Calculated properties

formula & space group & functional & result \\
\hline
orthorhombic Mn2Sn & #62 & r2SCAN & Vzz at the Sn nucleus 8.78 ×10²¹ V/m²; η of the EFG at Sn 0.01 \\
tetragonal CoNi2CuN & #123 & r2SCAN & Vzz at the Co nucleus -6.57 ×10²¹ V/m²; η of the EFG at Co 0.00; magnitude of the Co quadrupole coupling constant 66.8 MHz; highest zero-field quadrupole resonance frequency of the Co nuclei 14.3 MHz; Vzz at the Ni nucleus 2.77 ×10²¹ V/m²; η of the EFG at Ni 0.97 \\